{"formula": "BaNi2B2", "sg": "No. 139", "xc": "PBEsol", "modulus of rigidity (G) [GPa]": 39, "Young's modulus [GPa]": 101}